DFT results

Calculations on a (100) slab of Ti2Mo2CN (space group Imm2, #44) (4.2 Å film) with DFT (PBEsol) yield a specific surface energy of 2.13 J/m2.
Calculations on a (010) slab of Pt4InSb (space group C2/m, #12) (5.9 Å film) with DFT (PBEsol) yield a specific surface energy of 1.55 J/m2.
With DFT (PBEsol), we obtain for the (11-20) surface of CoCuSbAs (space group P3m1) (3.8 Å film) a specific surface energy of 0.80 J/m2.
With SevenNet-0+D3(BJ) (machine-learned potential), we obtain for a (110) slab of MgSnP2 (space group I-42d, #122) (8.4 Å film) a specific surface energy of 0.83 J/m2.
Calculations on a (001) slab of cubic Na3SbSe4 (space group I-43m, #217) (7.4 Å film) with DFT (PBE) (remark: doubtful: it includes the strain energy of another functional's geometry) yield a specific surface energy of 0.14 J/m2.
With rev-vdW-DF2, we obtain for the (10-10) surface of TaNb2N3 (space group R32) (7.3 Å film) (remark: doubtful: it includes the strain energy of another functional's geometry) a specific surface energy of 3.38 J/m2.
Calculations on a (001) slab of AuCu2Sn (space group Cmcm, #63) (8.8 Å film) with PET-OMAD-S (machine-learned potential) yield a specific surface energy of 0.92 J/m2.
With PET-OMat-S (machine-learned potential), we obtain for a (11-20) slab of Ga3AlAs4 (space group P3m1, #156) (8.0 Å film) a specific surface energy of 0.52 J/m2.
With MEAM (force field), we obtain for a (111) slab of L12 PdCu3 (8.6 Å film) a specific surface energy of 1.29 J/m2.
With DFT (PBE), we obtain for the (100) surface of TaWSi4 (space group C2/m) (12.0 Å film) (remark: doubtful: it includes the strain energy of another functional's geometry) a specific surface energy of 2.26 J/m2.
Calculations on a (110) slab of BPC2 (space group P2221, #17) (11.4 Å film) with vdW-DF-cx (remark: doubtful: it includes the strain energy of another functional's geometry) yield a specific surface energy of 2.50 J/m2.
Calculations on a (10-10) slab of 1T-IrTe2 (13.6 Å film) with PET-MAD-S 1.6 (machine-learned potential) yield a specific surface energy of 0.68 J/m2.